Calculated properties

DFT (r2SCAN) predicts that H interstitial in an amorphous In-Ti mixed oxide (In:Ti = 5:1 by moles of metal) (charge state +1, H forms a hydroxyl on an O with three In neighbours (2.16, 2.31, 2.60 Å), nearest other O 2.03 Å from H) (remark: a learned potential made the glass; this method's wavenumbers just missed their lab check) has a harmonic O-H stretching frequency of 3447 cm-1, a d(O–H) of 0.981 Å and a net Bader charge of H of 0.59 e. DFT (r2SCAN) predicts that interstitial H in amorphous In-Hf oxide (In:Hf = 5:1) (charge +1, as a hydroxyl whose O is bonded to In at 2.09 Å, In at 2.24 Å, with the next O 1.92 Å from H) (remark: a learned potential made the glass; this method's wavenumbers just missed their lab check) has a harmonic O-H stretching frequency of 3491 cm-1, a d(O–H) of 0.976 Å and a net Bader charge of H of 0.58 e. DFT (r2SCAN) gives a-Al-Sn-Zn-O (Al:Sn:Zn = 1:2:4) containing an H_i defect (charge +1, hydroxyl O bonded to Zn at 1.95 and 2.00 Å, next O at 2.14 Å from H) (remark: a learned potential made the glass; this method's wavenumbers just missed their lab check) a harmonic O-H stretching frequency of 3673 cm-1, a d(O–H) of 0.969 Å and a net Bader charge of H of 0.59 e. DFT (r2SCAN) predicts that a-In-W-Zn-O (In:W:Zn = 3:1:2) containing an H_i defect (q = +1, hydroxyl with O–W = 2.18 Å and O–In = 2.19 Å, next O at 2.07 Å from H) (remark: a learned potential made the glass; this method's wavenumbers just missed their lab check) has a harmonic O-H stretching frequency of 3625 cm-1, a d(O–H) of 0.971 Å and a net Bader charge of H of 0.58 e. DFT (r2SCAN) predicts that interstitial hydrogen in amorphous SnO<sub>2</sub> (charge -1, hydroxyl O bonded to Sn at 2.12 and 2.13 Å, next O at 2.11 Å from H) (remark: a learned potential made the glass; this method's wavenumbers just missed their lab check) has a harmonic O-H stretching frequency of 3626 cm-1, a d(O–H) of 0.971 Å and a net Bader charge of H of 0.58 e. DFT (r2SCAN) predicts that interstitial H in amorphous In-Hf-Zn oxide (In:Hf:Zn = 3:1:2) (charge +1, as a hydroxyl whose O is bonded to Zn at 2.08 Å, In at 2.11 Å, In at 2.15 Å, with the next O 2.13 Å from H) (remark: a learned potential made the glass; this method's wavenumbers just missed their lab check) has a harmonic O-H stretching frequency of 3670 cm-1, a d(O–H) of 0.969 Å and a net Bader charge of H of 0.57 e. DFT (r2SCAN) predicts that H interstitial in an amorphous In-W mixed oxide (In:W = 5:1 by moles of metal) (charge state -1, H forms a hydroxyl on an O with three In neighbours (2.15, 2.29, 2.53 Å), nearest other O 2.04 Å from H) (remark: a learned potential made the glass; this method's wavenumbers just missed their lab check) has a harmonic O-H stretching frequency of 3586 cm-1, a d(O–H) of 0.975 Å and a net Bader charge of H of 0.61 e. DFT (r2SCAN) predicts that H interstitial in an amorphous Sn-Zn mixed oxide (Sn:Zn = 1:1 by moles of metal) (charge +1, hydroxyl O bonded to Sn at 2.10 and 2.11 Å, next O at 2.09 Å from H) (remark: a learned potential made the glass; this method's wavenumbers just missed their lab check) has a harmonic O-H stretching frequency of 3553 cm-1, a d(O–H) of 0.976 Å and a net Bader charge of H of 0.64 e.